r²SCAN on HSE06 geometries predicts that a Be atom occupying a C lattice site in 4H-SiC (4H polytype, charge -1, spin 1/2, on the quasi-cubic site of C, about Cs symmetry, nucleus: Si with 4 C at 1.86 to 1.90 Å, 4.81 Å from the atom with the most spin, mean of 2 alike) (remark: the isotropic part lacks core polarization) has an isotropic ²⁹Si hyperfine coupling a of -7.92 MHz and an axial ²⁹Si hyperfine coupling b (A∥ = a + 2b) of -1.04 MHz.